## tetragonal AlNbO4 (aluminum niobate) in P-4m2, no. 115, at 10 gigapascals
HSE06@PBE results
calculated VBM–CBM gap: 4.42 eV